formula; symmetry; system; method; remark; result; measured
gallium aluminum antimonide (Ga2AlSb3); C222_1; (110) surface, 5.8 Å slab; GGA-PBEsol; -; E_vac − E_CBM 4.10 eV; -
calcium tin oxide (Ca2SnO4); Pbam; (010) surface, 9.7 Å slab; PBE+rVV10L; -; calculated band-gap energy 2.69 eV; bulk Ca2SnO4 (Pbam): band gap 5.05 eV
PdNiSi2; Pmn21; (100) surface, 5.1 Å film; r²SCAN; -; E_vac − EF 4.56 eV; -
Bi4I4SSe3; Pm; -; r²SCAN; doubtful; mh* (harmonic average over directions) 2.609 m0; -
TiMo2ReS8; Pmm2; -; PBE+D3(BJ); -; "lattice parameter a 3.183 angstrom; b-axis lattice constant 11.66 angstrom; c lattice constant 5.529 angstrom"; -
orthorhombic O3SnSr; Pnma; (100) surface, 5.8 Å slab; GGA-PBE; -; "average nearest-neighbor distance 2.111 angstrom; separation of the film's two opposite outermost atomic planes 4.938 angstrom; separation of the closest pair of atoms 1.967 angstrom"; -
AgIn; P3m1; (11-20) surface, 9.8 Å film; GGA-PBE; -; specific surface energy 0.37 J m-2; -
intermetallic LiZn3; P6_3/mmc; (0001) surface, 6.4 Å slab; r²SCAN; -; specific surface energy 0.94 J m-2; -
LiPF6; R-3; As substituting for P, under +3% of biaxial strain in the (0001) plane (on the ordered crystal's own axes), 1 in 4; GGA-PBE; -; "lattice parameter a 5.219 angstrom; c lattice constant 12.77 angstrom; average nearest-neighbor distance at the 6-coordinate dopant site 1.770 angstrom; relative change in volume per atom 1.293 %"; -
lead zirconium bromide (PbZrBr6); P312; atomically thin sheet, 1-layer-thick film; r2SCAN+D3(BJ); -; VBM depth below vacuum 7.26 eV; -
C15 V2Zr; -; Ti dopant on a Zr site (Ti_Zr), x_Ti = 25%; GGA-PBE; -; near-Fermi-level density of states (DOS, window half-width ≈ 0.4 eV) 1.776 states/eV per atom; -
HfGeO4; C2/c; neutral Ge-on-Hf antisite, 24-atom cell, from the pure elements; GGA-PBEsol; doubtful: it relaxed to a cell whose proportions differ from the given one's by over 8%; defect formation energy 8.02 eV; -
CGeSi2; P3m1; -; LDA; -; near-Fermi-level density of states (DOS, window half-width ≈ 0.4 eV) 0.221 states/eV per atom; -
pilsenite (Bi4Te3); -; (11-20) surface, 6.7 Å slab; PBE+D3; doubtful: it includes the strain energy of another functional's geometry; specific surface energy 0.59 J m-2; -
ordered Sn0.125Ge0.125Si0.75O2; C2/m; -; LDA; -; formation energy per atom -2.86 eV atom⁻¹; -
ordered Hg0.4Zn0.6S0.8Se0.2; Imm2; (010) surface, 4.0 Å slab; GGA-PBEsol; -; VBM depth below vacuum 5.37 eV; -
aluminum chloride (AlCl3); C2/m; atomically thin sheet, 1-layer-thick film; PBE+D3(BJ); -; E_vac − E_CBM 2.38 eV; -
SnSiGe2; I-42d; (110) surface, 6.2 Å film, hydrogen-capped; GGA-PBEsol; -; VBM depth below vacuum 4.66 eV; -
CoNiGeSi; Pmm2; (110) surface, 6.7 Å film; PET-OMat-S (machine-learned potential); doubtful; specific surface energy 0.97 J m-2; -
intermetallic CoCuAl; I4mm; (110) surface, 6.0 Å slab; GGA-PBEsol; -; "average nearest-neighbor distance 2.406 angstrom; separation of the film's two opposite outermost atomic planes 4.250 angstrom; separation of the closest pair of atoms 2.335 angstrom"; -
rock salt NTi; -; (110) surface, 7.4 Å slab; GGA-PBE; doubtful: it includes the strain energy of another functional's geometry; specific surface energy 2.73 J m-2; -
Ge3SSeTe; P3m1; (11-20) surface, 9.9 Å film; PBE0@PBE; -; VBM depth below vacuum 5.20 eV; -
Ti3CN2; P-1; F substituting for N (site 3 of 3), 1 in 12; PET-MAD-S 1.6 (machine-learned potential); -; substitution energy -0.77 eV; -
Al; Fm-3m; (001) surface, 10.0 Å film; GGA-PBEsol; -; E_vac − EF 4.38 eV; work function 4.41 eV (fcc, (001) face)